Simulation summary

Formula  Symmetry  System  Theory  Remark  Result
silicon(IV) oxide (SiO<sub>2</sub>)  #229  B<sub>Si</sub>, 1 of 8 replaced  PBEsol+SOC  -  net spin magnetisation per cell 1 Bohr magnetons; maximum local spin moment 0.191 Bohr magnetons; maximum absolute local orbital moment 0.002 Bohr magnetons
Rb2CaThSe4  P2/m  neutral Th interstitial, 32-atom cell  r2SCAN+rVV10  doubtful: the moment doesn't fit the electron count, so bands are partly filled on this k-mesh  net spin magnetisation per cell 1.861 Bohr magnetons; maximum local spin moment 0.276 Bohr magnetons
rutile GeO2  P42/mnm  Nb substituting for Ge, 1 in 16  LDA  -  net spin magnetisation per cell 0.925 Bohr magnetons; maximum local spin moment 0.712 Bohr magnetons
RuAl<sub>2</sub>  #139  Zr<sub>Ru</sub>, 1 of 9 replaced  AM05  doubtful: the moment doesn't fit the electron count, so bands are partly filled on this k-mesh  net spin magnetisation per cell 0.730 Bohr magnetons; maximum local spin moment 0.232 Bohr magnetons
calcium metastannate (CaSnO<sub>3</sub>)  #62  P<sub>O</sub> (next to 2 Ca and 2 Sn), 1 of 24 replaced  r2SCAN+D3(BJ)  -  net spin magnetisation per cell 1 Bohr magnetons; maximum local spin moment 0.491 Bohr magnetons
LaY<sub>3</sub>O<sub>6</sub>  #146  neutral V<sub>Y</sub> (site 1 of 3), 30 atoms per supercell  r2SCAN+D3(BJ)-ATM  -  net spin magnetisation per cell 3 Bohr magnetons; maximum local spin moment 0.635 Bohr magnetons
PuAl2  Fd-3m  neutral Pu vacancy, 24-atom cell  PBEsol+SOC  doubtful: the moment doesn't fit the electron count, so bands are partly filled on this k-mesh  net spin magnetisation per cell 5.278 Bohr magnetons; maximum local spin moment 4.604 Bohr magnetons; maximum absolute local orbital moment 2.534 Bohr magnetons
Cs3YF6  P-1  O substituting for F (site 1 of 3), 1 in 18  PBEsol  -  net spin magnetisation per cell 1 Bohr magnetons; maximum local spin moment 0.864 Bohr magnetons
6H-zinc monosulfide  -  Ni<sub>Zn</sub> (site 2 of 3), 1 of 18 replaced  N12  -  net spin magnetisation per cell 2.001 Bohr magnetons; maximum local spin moment 1.191 Bohr magnetons
AgPS<sub>4</sub>  #2  neutral V<sub>Ag</sub> (site 2 of 2), 36 atoms per supercell  r2SCAN+D3(BJ)  -  net spin magnetisation per cell 1 Bohr magnetons; maximum local spin moment 0.237 Bohr magnetons
NbSi<sub>7</sub>N<sub>8</sub>O<sub>4</sub>  #1  middle pair  PBEsol  -  net spin magnetisation per cell 2 Bohr magnetons; maximum local spin moment 0.453 Bohr magnetons; pair binding energy (negative = bound) -0.306 eV
tungsten dinitride (WN<sub>2</sub>)  #227  Ta<sub>W</sub>, 1 of 8 replaced  WC  doubtful  net spin magnetisation per cell 0.003 Bohr magnetons; maximum local spin moment 0.000 Bohr magnetons
cubic gallium mononitride  -  Mn<sub>Ga</sub>, 1 of 16 replaced  PBEsol  -  net spin magnetisation per cell 4 Bohr magnetons; maximum local spin moment 3.172 Bohr magnetons
CaF2  Pnma  W substituting for Ca, 1 in 8  PBEsol  -  net spin magnetisation per cell 4.001 Bohr magnetons; maximum local spin moment 2.864 Bohr magnetons
InGaAl4Sb6  P1  neutral missing Sb atom (site 5 of 6), 24-atom cell  r2SCAN  doubtful  net spin magnetisation per cell 0.333 Bohr magnetons; maximum local spin moment 0.053 Bohr magnetons
InAl<sub>6</sub>N<sub>7</sub>  #44  Mg<sub>Al</sub> (site 2 of 3), x_Mg = 16.7%  vdW-DF2  -  net spin magnetisation per cell 0.964 Bohr magnetons; maximum local spin moment 0.307 Bohr magnetons